DFT results

PBEsol gives Ta₂RhH₂ (tantalum rhodium hydride) [I4/mmm] a ΔEf of -0.36 eV atom⁻¹.
r²SCAN predicts that MgAg12Zn6 [R-3] has a ΔEf of -0.04 eV atom⁻¹.
r²SCAN gives YGeSi [Cmcm] a ΔEf of -0.60 eV atom⁻¹.
r²SCAN gives CuAl24B7N32 [P1] a ΔEf of -1.29 eV atom⁻¹.
r²SCAN gives In3Se2S2 [C2/m] a ΔEf of -0.68 eV atom⁻¹.
r²SCAN gives AgHgSe [C2/m] a ΔEf of -0.16 eV atom⁻¹.
r²SCAN predicts that Tm₂Si₉B₃₆C [Cm] has a ΔEf of -0.23 eV atom⁻¹.
r²SCAN+rVV10 predicts that ZrSnSe₄ (zirconium tin selenide) [P3̄m1] has a ΔEf of -1.01 eV atom⁻¹.